formula, symmetry, method, total magnetic moment per atom [μ_B/atom]
tetragonal Hf₂NbTe₂, I4/mmm, r2SCAN+rVV10, 0.0
Ni2Mn3O8, C2/m, HSE06, 0.4